First-principles data

tetragonal Ni2CoHf in P4/mmm, No. 123 / r2SCAN meta-GGA / bulk modulus K 193 GPa
monoclinic C4H12F10N2Th2 in P21/c, No. 14 / r²SCAN+rVV10 / bulk modulus K 55 GPa
orthorhombic RbC8 in Fddd, No. 70 / r2SCAN meta-GGA / bulk modulus K 105 GPa
Ba2Ag3Zn4Sn in P-4m2 / r2SCAN meta-GGA / bulk modulus K 51 GPa
trigonal TlNO2 in P3121, No. 152 / r2SCAN meta-GGA / bulk modulus K 26 GPa
tetragonal Zr2Sc9Y in P4/mmm, No. 123 / r2SCAN meta-GGA / bulk modulus K 56 GPa
tetragonal AuZr2Ge2 in P4/mbm, No. 127 / r2SCAN meta-GGA / bulk modulus K 137 GPa
rhombohedral BaMg2P2O8 in R-3, No. 148 / r2SCAN meta-GGA / bulk modulus K 77 GPa
Mg17Al11Ge in Cm / r2SCAN meta-GGA / bulk modulus K 54 GPa
monoclinic Fe2La5 in C2/c, No. 15 / r2SCAN meta-GGA / bulk modulus K 30 GPa
monoclinic C2H7O8PSr in P21/c, No. 14 / r²SCAN+rVV10 / bulk modulus K 44 GPa
Re2Nd Laves phase / r2SCAN meta-GGA / bulk modulus K 195 GPa